Calculated properties

We ran DFT (PBE) on Pd4AuAgSn4 [Pm] (+4.5% shear strain between [100] and [010]) and found that its density of states N(E) averaged over approximately EF ± 0.2 eV is 0.349 states/eV per atom.